epitaxial Ir strained to the in-plane lattice of Al(100)
functional: PBEsol
remark: the same calculation in r2SCAN+rVV10 missed its lab check on wetting
per-atom energy of deposited monolayer 1 relative to the unstrained bulk metal (negative if the film wets the substrate): -0.05 eV
formation energy per atom of monolayer 2 relative to the unstrained bulk metal: 0.69 eV
formation energy per atom of monolayer 3 relative to the unstrained bulk metal: -0.10 eV
surface energy change Δγ at 1 ML, with the film metal referenced to its bulk: -0.10 J/m2
monolayer binding energy per adatom, relative to atoms in vacuum, for the first ML (> 0 if bound): 8.43 eV
energy cost per atom of placing the first monolayer in the second layer, with the substrate's top layer above it: -1.51 eV

epitaxial Ni strained to the in-plane lattice of Cu(111)
functional: r2SCAN+rVV10
remark: this method missed its lab check on wetting
per-atom energy of deposited monolayer 1 relative to the unstrained bulk metal (negative if the film wets the substrate): 0.29 eV
formation energy per atom of monolayer 2 relative to the unstrained bulk metal: -0.01 eV
formation energy per atom of monolayer 3 relative to the unstrained bulk metal: 0.02 eV
surface energy change Δγ at 1 ML, with the film metal referenced to its bulk: 0.85 J/m2
monolayer binding energy per adatom, relative to atoms in vacuum, for the first ML (> 0 if bound): 4.56 eV
energy cost per atom of placing the first monolayer in the second layer, with the substrate's top layer above it: -0.18 eV

epitaxial Zn strained to the in-plane lattice of Ag(111)
functional: RPBE
remark: the same calculation in r2SCAN+rVV10 missed its lab check on wetting
per-atom energy of deposited monolayer 1 relative to the unstrained bulk metal (negative if the film wets the substrate): 0.03 eV
formation energy per atom of monolayer 2 relative to the unstrained bulk metal: -0.01 eV
formation energy per atom of monolayer 3 relative to the unstrained bulk metal: 0.00 eV
surface energy change Δγ at 1 ML, with the film metal referenced to its bulk: 0.06 J/m2
monolayer binding energy per adatom, relative to atoms in vacuum, for the first ML (> 0 if bound): 0.71 eV
energy cost per atom of placing the first monolayer in the second layer, with the substrate's top layer above it: -0.09 eV

pseudomorphic Cu on Ir(110)
functional: PBEsol
remark: the same calculation in r2SCAN+rVV10 missed its lab check on wetting
per-atom energy of deposited monolayer 1 relative to the unstrained bulk metal (negative if the film wets the substrate): -0.63 eV
formation energy per atom of monolayer 2 relative to the unstrained bulk metal: 0.00 eV
formation energy per atom of monolayer 3 relative to the unstrained bulk metal: 0.12 eV
surface energy change Δγ at 1 ML, with the film metal referenced to its bulk: -0.97 J/m2
monolayer binding energy per adatom, relative to atoms in vacuum, for the first ML (> 0 if bound): 4.70 eV
energy cost per atom of placing the first monolayer in the second layer, with the substrate's top layer above it: 1.06 eV

epitaxial Ag strained to the in-plane lattice of Os(0001)
functional: r2SCAN+rVV10
remark: this method missed its lab check on wetting
per-atom energy of deposited monolayer 1 relative to the unstrained bulk metal (negative if the film wets the substrate): -0.29 eV
formation energy per atom of monolayer 2 relative to the unstrained bulk metal: 0.00 eV
formation energy per atom of monolayer 3 relative to the unstrained bulk metal: 0.07 eV
surface energy change Δγ at 1 ML, with the film metal referenced to its bulk: -0.73 J/m2
monolayer binding energy per adatom, relative to atoms in vacuum, for the first ML (> 0 if bound): 3.47 eV
energy cost per atom of placing the first monolayer in the second layer, with the substrate's top layer above it: 1.73 eV

epitaxial Mo strained to the in-plane lattice of Ir(110)
functional: RPBE
remark: the same calculation in r2SCAN+rVV10 missed its lab check on wetting
per-atom energy of deposited monolayer 1 relative to the unstrained bulk metal (negative if the film wets the substrate): -0.31 eV
formation energy per atom of monolayer 2 relative to the unstrained bulk metal: 0.39 eV
formation energy per atom of monolayer 3 relative to the unstrained bulk metal: 0.19 eV
surface energy change Δγ at 1 ML, with the film metal referenced to its bulk: -0.47 J/m2
monolayer binding energy per adatom, relative to atoms in vacuum, for the first ML (> 0 if bound): 5.96 eV
energy cost per atom of placing the first monolayer in the second layer, with the substrate's top layer above it: -0.48 eV

epitaxial Ru strained to the in-plane lattice of Os(0001)
functional: RPBE
remark: the same calculation in r2SCAN+rVV10 missed its lab check on wetting
per-atom energy of deposited monolayer 1 relative to the unstrained bulk metal (negative if the film wets the substrate): -0.16 eV
formation energy per atom of monolayer 2 relative to the unstrained bulk metal: 0.03 eV
formation energy per atom of monolayer 3 relative to the unstrained bulk metal: -0.02 eV
surface energy change Δγ at 1 ML, with the film metal referenced to its bulk: -0.40 J/m2
monolayer binding energy per adatom, relative to atoms in vacuum, for the first ML (> 0 if bound): 6.14 eV
energy cost per atom of placing the first monolayer in the second layer, with the substrate's top layer above it: 0.16 eV

epitaxial Nb strained to the in-plane lattice of Pd(110)
functional: PBEsol
remark: the same calculation in r2SCAN+rVV10 missed its lab check on wetting
per-atom energy of deposited monolayer 1 relative to the unstrained bulk metal (negative if the film wets the substrate): -0.17 eV
formation energy per atom of monolayer 2 relative to the unstrained bulk metal: 0.08 eV
formation energy per atom of monolayer 3 relative to the unstrained bulk metal: 0.15 eV
surface energy change Δγ at 1 ML, with the film metal referenced to its bulk: -0.26 J/m2
energy cost per atom of placing the first monolayer in the second layer, with the substrate's top layer above it: -1.09 eV

epitaxial Os film lattice-matched in plane to the bare TiN(100) substrate
functional: RPBE
remark: the same calculation in r2SCAN+rVV10 missed its lab check on wetting
per-atom energy of deposited monolayer 1 relative to the unstrained bulk metal (negative if the film wets the substrate): 2.27 eV
formation energy per atom of monolayer 2 relative to the unstrained bulk metal: -0.16 eV
formation energy per atom of monolayer 3 relative to the unstrained bulk metal: 0.74 eV
surface energy change Δγ at 1 ML, with the film metal referenced to its bulk: 4.08 J/m2
monolayer binding energy per adatom, relative to atoms in vacuum, for the first ML (> 0 if bound): 5.32 eV

pseudomorphic Nb on Ag(111)
functional: RPBE
remark: the same calculation in r2SCAN+rVV10 missed its lab check on wetting
per-atom energy of deposited monolayer 1 relative to the unstrained bulk metal (negative if the film wets the substrate): 1.28 eV
formation energy per atom of monolayer 2 relative to the unstrained bulk metal: -0.18 eV
formation energy per atom of monolayer 3 relative to the unstrained bulk metal: 0.11 eV
surface energy change Δγ at 1 ML, with the film metal referenced to its bulk: 2.67 J/m2
monolayer binding energy per adatom, relative to atoms in vacuum, for the first ML (> 0 if bound): 5.11 eV
energy cost per atom of placing the first monolayer in the second layer, with the substrate's top layer above it: -0.62 eV

epitaxial Fe strained to the in-plane lattice of Ir(111)
functional: PBEsol
remark: the same calculation in r2SCAN+rVV10 missed its lab check on wetting
per-atom energy of deposited monolayer 1 relative to the unstrained bulk metal (negative if the film wets the substrate): 0.15 eV
surface energy change Δγ at 1 ML, with the film metal referenced to its bulk: 0.39 J/m2
monolayer binding energy per adatom, relative to atoms in vacuum, for the first ML (> 0 if bound): 5.50 eV
energy cost per atom of placing the first monolayer in the second layer, with the substrate's top layer above it: -0.40 eV

epitaxial Rh strained to the in-plane lattice of Nb(100)
functional: PBEsol
remark: the same calculation in r2SCAN+rVV10 missed its lab check on wetting
per-atom energy of deposited monolayer 1 relative to the unstrained bulk metal (negative if the film wets the substrate): -1.16 eV
formation energy per atom of monolayer 2 relative to the unstrained bulk metal: 0.69 eV
formation energy per atom of monolayer 3 relative to the unstrained bulk metal: 0.26 eV
surface energy change Δγ at 1 ML, with the film metal referenced to its bulk: -1.74 J/m2
monolayer binding energy per adatom, relative to atoms in vacuum, for the first ML (> 0 if bound): 7.84 eV
energy cost per atom of placing the first monolayer in the second layer, with the substrate's top layer above it: 0.77 eV